DFT results

At the DFT (r2SCAN) level, Fe3PtNi4 [C2/m] (-1.5% biaxial strain in the (010) plane) shows a magnetic moment per atom of 1.49 μB/atom.
At the AM05 level, Pt₉CrSc₂ [P4/mmm, tetragonal] shows a magnetic moment per atom of 0.20 μB/atom.